Calculated properties

transition-state theory on rev-vdW-DF2//r2SCAN+rVV10 run on SiOCH, modeled as methylated amorphous SiO₂ with 2.8 Si-CH₃ and 1.4 OH per nm², reaction O-H* + Ru(tmm)(CO)3 → O-Ru(CO)3(tmm·H)* (Ru(tmm)(CO)3 = tricarbonyl(trimethylenemethane)ruthenium) at a full inhibitor layer of octylphosphonic acid (bound by OctPO3H2 + OH* → PC8H18O3* + H2O; 0.7 per nm²), lateral cell area 1.45 nm², under 10 Pa of gas (remark: not checked against measurements; one patch of a glass that a learned potential made; the product can fall back, so it assumes a further step that takes 1 s; the slab may have a lower form; with estimated vibrations) finished: log10 of the net rate per site in s⁻¹, ignoring competing reactions (150 °C) = -27.2, log10 of the net rate per site in s⁻¹, ignoring competing reactions (250 °C) = -24.7, log10 of the net rate per site in s⁻¹, ignoring competing reactions (350 °C) = -22.9
transition-state theory on optB88-vdW//r2SCAN+rVV10 run on clean (0001) surface of ruthenium, reaction Ru(C6H6)(chd) → C12H13Ru* + H* (by C-H scission; Ru(C6H6)(chd) = (benzene)(1,3-cyclohexadiene)ruthenium) at a full inhibitor layer of acetic acid (bound by AcOH → C2H3O2* + ½ H2; 7.6 per nm²), less one molecule per cell,, lateral cell area 1.57 nm², under 10 Pa of gas (remark: not checked against measurements; assumes that the H is carried off; with estimated vibrations) finished: log10 of the net rate per site in s⁻¹, ignoring competing reactions (150 °C) = -22.4, log10 of the net rate per site in s⁻¹, ignoring competing reactions (250 °C) = -18.4, log10 of the net rate per site in s⁻¹, ignoring competing reactions (350 °C) = -15.6
transition-state theory on optB88-vdW//r2SCAN+rVV10 run on clean (111) surface of copper, reaction HfCp(NMe2)3 → Hf(C5H5)(NMe2)2* + NMe2* (HfCp(NMe2)3 = (cyclopentadienyl)tris(dimethylamido)hafnium) at a full inhibitor layer of ethanol (bound by EtOH → C2H5O* + ½ H2; 4.7 per nm²), lateral cell area 1.48 nm², under 10 Pa of gas (remark: not checked against measurements; a surface atom is drawn up, over an unknown barrier; an unconfirmed saddle; includes a rearrangement of the surface; the inhibitors move aside, over an unknown barrier; the product can fall back, so it assumes a further step that takes 1 s; with estimated vibrations) finished: log10 of the net rate per site in s⁻¹, ignoring competing reactions (150 °C) = -17.2, log10 of the net rate per site in s⁻¹, ignoring competing reactions (250 °C) = -17.2, log10 of the net rate per site in s⁻¹, ignoring competing reactions (350 °C) = -17.2
transition-state theory on optB88-vdW//r2SCAN+rVV10 run on bare Mo(110), reaction SiMe3Cl → C3H8ClSi* + H* (by C-H scission; SiMe3Cl = chlorotrimethylsilane), 1.12 nm² cell, gas at 10 Pa (remark: r2SCAN+rVV10 missed its lab check on sticking probabilities; assumes that the H is carried off; with estimated vibrations) finished: log10 of the net rate per site in s⁻¹, ignoring competing reactions (150 °C) = 2.5, log10 of the net rate per site in s⁻¹, ignoring competing reactions (250 °C) = 2.1, log10 of the net rate per site in s⁻¹, ignoring competing reactions (350 °C) = 1.9, log10 of the net rate per site in s⁻¹, ignoring competing reactions (450 °C) = 1.7